Simulation summary

Crystal  Space group  System  Theory  Remark  Result
Ba2CdSb2 (barium cadmium antimonide)  Cmc21, orthorhombic  -  MACE-MPA-0 (machine-learned potential)  -  bulk modulus B 27 GPa
Pb3S2Se  C2/c  (010) surface, 12.7 Å film  optB86b-vdW  -  ionization potential (IP) 4.77 eV
CrB-type ScSi  Cmcm  Bi substituting for Sc, 7.14% Bi  GGA-PBEsol  -  DOS near E_F (about ±0.4 eV) 0.519 states/eV per atom
intermetallic BaLa3  R-3m, rhombohedral  (10-10) surface, 10.8 Å film  AM05  -  DOS near E_F (about ±0.2 eV) 1.684 states/eV per atom
Cu2AlTeSe2  Cmc21, orthorhombic  (100) surface, 11.8 Å film  MACE-MPA-0 (machine-learned potential)  -  E_surf 0.18 J m-2
Hf3CuC  Cmcm  (110) surface, 12.6 Å film  r²SCAN  -  avg. NN distance r_NN 2.307 Å; distance between the top and bottom atomic planes of the slab 11.56 Å; minimum distance between any two atoms 2.078 Å
BaCu2O2 (barium copper oxide)  I41/amd, tetragonal  Ni_Cu, 1 in 12  GGA-PBEsol  doubtful: it relaxed to a cell whose proportions differ from the given one's by over 8%  total magnetic moment per cell 1 μ_B; largest local spin magnetic moment μ_spin 0.705 μ_B
BiGaO3 (bismuth gallium oxide)  P21/c, monoclinic  -  SevenNet-0 (machine-learned potential)  -  wavenumber of the lowest-lying optical phonon at the Brillouin zone centre (negative if imaginary) 43.44 cm^-1
intermetallic ScV2  I4/mmm, tetragonal  (100) surface, 7.9 Å film  rev-vdW-DF2  doubtful: it includes the strain energy of another functional's geometry  E_surf 2.14 J m-2
Ga13CN  R3m, rhombohedral  -  PET-OMat-S (machine-learned potential)  -  formation energy 0.12 eV/atom
In4Al3As2Sb5  Cm, monoclinic  Pb_In (site 3 of 4), 1 in 12  r²SCAN  doubtful  total magnetic moment per cell 0.395 μ_B; largest local spin magnetic moment μ_spin 0.056 μ_B
intermetallic Sc3Ni2Ga  P4/mmm, tetragonal  (101) surface, 12.0 Å film  r²SCAN  -  electron work function 3.65 eV
intermetallic WCo2Ni  I-4m2, tetragonal  -  r²SCAN  -  a 3.588 Å; lattice parameter c 7.253 Å
Cd2SeS  P-4m2, tetragonal  -  WC  doubtful: it includes the strain energy of another functional's geometry  mixing enthalpy with respect to F-43m CdS and F-43m CdSe 5.629 meV/atom
intermetallic Hf5AgSn3  P63/mcm, hexagonal  Zr_Hf (7-fold site), 1 in 20  r2SCAN+SOC  -  DOS near E_F (about ±0.4 eV) 0.650 states/eV per atom
CrTe2I  C2/m, monoclinic  two-dimensional (2D) nanosheet, 1 layer  rVV10  -  ionization potential (IP) 5.27 eV
intermetallic Sr4AuZn3  Pmm2, orthorhombic  Pt_Au, 1 in 4  GGA-PBEsol  -  DOS near E_F (about ±0.4 eV) 0.754 states/eV per atom
ZrSe2I2  -  As substituting for Se (site 1 of 2) in a sheet, 1 in 12  GGA-PBEsol  -  ionization potential (IP) 5.24 eV
GeS  Amm2, orthorhombic  V_Ge^{×} (4-fold site), 24-atom cell, Ge-rich  r2SCAN+rVV10  -  formation enthalpy 1.17 eV
Sc2SbS  R-3m, rhombohedral  O_S, 1 in 7  r²SCAN  -  substitutional energy -0.31 eV
intermetallic CaGa4  I4/mmm, tetragonal  Na_Ca, 1 in 9  r²SCAN  -  substitutional energy 1.17 eV
intermetallic TaIrRh  P63/mmc, hexagonal  (10-10) surface, 15.2 Å film  HSE  -  electron work function 3.95 eV
Hf2ZrC2  R-3m  N substituting for C, 1 in 14  HSE  -  DOS near E_F (about ±0.4 eV) 0.387 states/eV per atom
perovskite NaUO3  -  N_O (4-fold site), 1 in 24  GGA-PBEsol  -  total magnetic moment per cell 7 μ_B; largest local spin magnetic moment μ_spin 0.807 μ_B
Cu2MnGaSe4 (copper manganese gallium selenide)  I-42m, tetragonal  Si_Ga, 1 in 4  r²SCAN  doubtful: it includes the strain energy of another functional's geometry  substitutional energy 0.45 eV
LaRh2Si2 (lanthanum rhodium silicide)  I4/mmm, tetragonal  (100) surface, 8.2 Å film  N12  -  electron work function 3.68 eV
intermetallic Hf2RhAu3  P4mm, tetragonal  (110) surface, 4.9 Å film  HSE  doubtful: it includes the strain energy of another functional's geometry  E_surf 1.44 J m-2
IrCo4Ni3  P3m1  (11-20) surface, 3.8 Å film  BLYP  doubtful: it includes the strain energy of another functional's geometry  E_surf 1.99 J m-2
intermetallic Mg2Pd  I4/mcm, tetragonal  -  GGA-PBEsol  doubtful  DOS near E_F (about ±0.2 eV) 0.259 states/eV per atom
Ag2SiSeTe2  Cmc21, orthorhombic  (010) surface, 11.1 Å film  vdW-DF3-opt1  -  EA 4.40 eV
intermetallic Hf4ZnGa  P4/mcc, tetragonal  -  rev-vdW-DF2  doubtful: it includes the strain energy of another functional's geometry  formation energy -0.34 eV/atom
Sc2In2GaN5 (scandium indium gallium nitride)  C2/m, monoclinic  (100) surface, 13.8 Å film  r²SCAN  -  E_surf 2.77 J m-2